ZnGa2GeO6 in P-6m2 | DFT-PBEsol | electronic DOS in a window of about ±0.2 eV centered on the Fermi energy 0.071 states/eV per atom
ordered Ge0.5Si0.5P in Cm, No. 8, (010) biaxial strain, ε = +4.5% | WC | electronic DOS in a window of about ±0.2 eV centered on the Fermi energy 0.214 states/eV per atom | Fermi velocity averaged over the Fermi surface 11.91 10⁵ m/s